formula & space group & system & method & remark & result \\
\hline
orthorhombic Ti5NiBSi2 & Amm2, no. 38 & +2% biaxial strain parallel to (001), zero out-of-plane strain & PBEsol & - & density of states within about 0.2 eV of the Fermi level 0.962 states/eV per atom; mean in-plane stress, positive in tension 7.040 GPa \\
monoclinic NbPtSe2Te2 & P2/m, no. 10 & - & rSCAN & - & density of states within about 0.2 eV of the Fermi level 0.555 states/eV per atom \\
orthorhombic NbCd & Pmma, no. 51 & (001)-plane biaxial strain: +1% & LDA & - & density of states within about 0.2 eV of the Fermi level 0.826 states/eV per atom; mean Fermi velocity 3.617 10⁵ m/s \\
orthorhombic Lu2RhCoC2 & Pmmm, no. 47 & (100)-plane biaxial strain: +0.75% & PBEsol & - & density of states within about 0.2 eV of the Fermi level 0.545 states/eV per atom; energy relative to the unstrained cell 2.023 meV/atom; mean in-plane stress, positive in tension 2.916 GPa \\
orthorhombic Ta3NbC4 & Pmm2, no. 25 & under uniaxial strain of +1% in the [001] direction & r2SCAN & - & density of states within about 0.2 eV of the Fermi level 0.810 states/eV per atom \\
hexagonal MnRuAs & P-62m, no. 189 & at 1.5 GPa & PBEsol & - & density of states within about 0.2 eV of the Fermi level 0.524 states/eV per atom; spin polarisation near the Fermi level -27.76 %; largest spin moment on one atom 3.502 μB \\
simple cubic Sb & - & - & r2SCAN & doubtful & density of states within about 0.2 eV of the Fermi level 0.460 states/eV per atom \\
rhombohedral PdIn2 & R3m, no. 160 & cell parameters taken from AuIn2 & vdW-DF-cx & - & density of states within about 0.2 eV of the Fermi level 0.484 states/eV per atom; mean Fermi velocity 7.640 10⁵ m/s \\
orthorhombic Nb2MoRu3Si3 & Amm2, no. 38 & - & BLYP & - & density of states within about 0.2 eV of the Fermi level 0.856 states/eV per atom \\
cubic Cu2PdSn & Fm-3m, no. 225 & - & PBEsol & - & density of states within about 0.2 eV of the Fermi level 0.330 states/eV per atom; mean Fermi velocity 9.780 10⁵ m/s \\
Fe4RhCo3 & P4/mmm & -3.6% biaxial strain in the (001) plane & r2SCAN & - & density of states within about 0.2 eV of the Fermi level 0.500 states/eV per atom; spin polarisation near the Fermi level -51.37 %; largest spin moment on one atom 3.039 μB \\
In & Im-3m & - & r²SCAN+rVV10 & - & density of states within about 0.2 eV of the Fermi level 0.434 states/eV per atom; elastic constant C11 39.95 GPa; elastic constant C12 45.30 GPa; elastic constant C44 7.88 GPa \\
hexagonal NiSe & P63/mmc, no. 194 & (0001)-plane biaxial strain: -2% & PBE & - & density of states within about 0.2 eV of the Fermi level 0.655 states/eV per atom; energy relative to the unstrained cell 7.236 meV/atom; mean in-plane stress, positive in tension -3.884 GPa \\
trigonal TiNb3Mo2C3 & P3m1, no. 156 & - & PBEsol & - & density of states within about 0.2 eV of the Fermi level 0.534 states/eV per atom \\
tetragonal Mn2CoPd & P4/mmm, no. 123 & under uniaxial strain of -2% in the [001] direction & LDA & - & density of states within about 0.2 eV of the Fermi level 0.665 states/eV per atom; mean Fermi velocity 3.054 10⁵ m/s; spin polarisation near the Fermi level 47.24 %; largest spin moment on one atom 3.360 μB \\
hexagonal TiMoS4 & P-6m2, no. 187 & - & PBE+D3(BJ) & doubtful & density of states within about 0.2 eV of the Fermi level 0.199 states/eV per atom \\
hexagonal LiCu2 & P6/mmm, no. 191 & - & r2SCAN & - & density of states within about 0.2 eV of the Fermi level 0.281 states/eV per atom \\
trigonal Cu2CoAl & P3m1, no. 156 & cell parameters taken from Ir2CoAl & PBEsol & - & density of states within about 0.2 eV of the Fermi level 0.773 states/eV per atom; mean Fermi velocity 3.100 10⁵ m/s; spin polarisation near the Fermi level -44.27 %; Drude plasma energy (mean over directions) 5.052 eV; Drude plasma energy (in the basal plane) 4.890 eV; Drude plasma energy (along c) 5.362 eV \\
rhombohedral IrAgCd4Al2 & R3m, no. 160 & cell parameters taken from IrAgCd4In2 & PBEsol & - & density of states within about 0.2 eV of the Fermi level 0.362 states/eV per atom \\
rhombohedral AuFeOS & R3m, no. 160 & +2.4% biaxial strain parallel to (0001), zero out-of-plane strain & rev-vdW-DF2 & doubtful: the average over energy may be far from the value at the Fermi level itself, and can even change the other way & density of states within about 0.2 eV of the Fermi level 0.441 states/eV per atom; mean Fermi velocity 2.765 10⁵ m/s; spin polarisation near the Fermi level -37.50 % \\
tetragonal Ba2ZrNbO6 & P4/mmm, no. 123 & under uniaxial strain of -4.5% in the [001] direction & LDA & - & density of states within about 0.2 eV of the Fermi level 0.204 states/eV per atom \\
ThSbTe & P4/nmm & -2% biaxial strain in the (100) plane & r2SCAN & doubtful & density of states within about 0.2 eV of the Fermi level 0.420 states/eV per atom \\
tetragonal SrCaTa2O6 & I-42m, no. 121 & +3% biaxial strain parallel to (110), zero out-of-plane strain & PBEsol & - & density of states within about 0.2 eV of the Fermi level 0.268 states/eV per atom; mean in-plane stress, positive in tension 12.38 GPa \\
PtNi3GeSi3 & Pm & - & r2SCAN & - & density of states within about 0.2 eV of the Fermi level 0.292 states/eV per atom \\
fluorite-type CoSi2 & - & (110)-plane biaxial strain: +0.8% & LDA & - & density of states within about 0.2 eV of the Fermi level 0.337 states/eV per atom; mean Fermi velocity 7.554 10⁵ m/s; energy relative to the unstrained cell 1.607 meV/atom; mean in-plane stress, positive in tension 2.566 GPa \\
tetragonal RuNi6Al & P4/mmm, no. 123 & - & LAK & - & density of states within about 0.2 eV of the Fermi level 0.466 states/eV per atom; spin polarisation near the Fermi level -43.24 %; largest spin moment on one atom 1.860 μB \\
Pb & Im-3m & - & r2SCAN & - & density of states within about 0.2 eV of the Fermi level 0.577 states/eV per atom; mean Fermi velocity 13.43 10⁵ m/s \\
trigonal TiMoN2 & P-3m1, no. 164 & - & LDA & doubtful & density of states within about 0.2 eV of the Fermi level 0.255 states/eV per atom \\
trigonal Ti3CN2 & P-3m1, no. 164 & - & PBE & - & density of states within about 0.2 eV of the Fermi level 0.396 states/eV per atom \\
orthorhombic ZnB2CSi & Pmn21, no. 31 & under uniaxial strain of +2.4% in the [100] direction & PBEsol & - & density of states within about 0.2 eV of the Fermi level 0.111 states/eV per atom; energy relative to the unstrained cell 5.586 meV/atom; uniaxial stress, positive in tension 5.932 GPa \\
trigonal TaNbC & P3m1, no. 156 & - & PBE & - & density of states within about 0.2 eV of the Fermi level 0.289 states/eV per atom; mean Fermi velocity 3.269 10⁵ m/s \\
TiTaVSi6 & P2 & -1% biaxial strain in the (001) plane & AM05 & - & density of states within about 0.2 eV of the Fermi level 0.281 states/eV per atom; energy relative to the unstrained cell 4.160 meV/atom; mean in-plane stress, positive in tension -4.939 GPa \\